At the r2SCAN level, AlNaSi in P4/nmm (+2.25% equibiaxial strain in (001)) shows a lowest optical phonon at the zone centre (negative if imaginary) of 113.9 cm⁻¹. According to PBE, ordered Ba₀.₅Sr₀.₅Ga₂ in Pmmm has a lowest optical phonon at the zone centre (negative if imaginary) of 67.77 cm⁻¹. At the PET-OMat-S (machine-learned potential) level, RhCo4Ni in Cm shows a lowest optical phonon at the zone centre (negative if imaginary) of 118.6 cm⁻¹. According to PBE, Si2N2O in Cmc21 (+3% uniaxial strain along [010], other dimensions held) has a lowest optical phonon at the zone centre (negative if imaginary) of 170.0 cm⁻¹, a mean electronic relative permittivity of 3.368 and a long-wavelength refractive index (mean over directions) of 1.835. When unstrained Si2N2O (sinoite, Cmc21) is measured, the refractive index is 1.74 (at 589 nm, least principal value).